Calculated properties

Calculations on Mn5SSe3Te (R3m) (on the lattice of Zn5SSe3Te) with r2SCAN meta-GGA (remark: without LO-TO splitting) yield a highest Γ-point phonon frequency of 349 1/cm.
Calculations on orthorhombic Al1 Na3 P2 (No. 72) with r2SCAN meta-GGA (remark: without LO-TO splitting) yield a highest Γ-point phonon frequency of 409 1/cm.